Calculated properties

1. B-type dysprosium pyrosilicate: r2SCAN shifted to the HSE06 gap static refractive index n(0) 1.77, optical dielectric constant 3.15, real part of the complex refractive index at 589 nm 1.79, long-wavelength Δn 0.029, birefringence (λ = 589 nm) 0.030, Abbe coefficient 65
2. manganese(IV) fluoride (space group Cmce): HSE maximum absolute local magnetic moment on Mn (atomic-sphere integration) 2.38 μ_B, maximum absolute local magnetic moment on F (atomic-sphere integration) 0.10 μ_B
3. Np₃Pb₂S₈ (space group C2/m): r2SCAN+rVV10 magnitude of the spin contribution to the neptunium magnetic moment in the presence of SOC 2.74 μ_B
4. AcBrCl₂ (space group Pm): r2SCAN+rVV10 C11 41.6 GPa, C12 26.0 GPa, C13 19.2 GPa, C22 67.3 GPa, C23 27.5 GPa, C33 44.8 GPa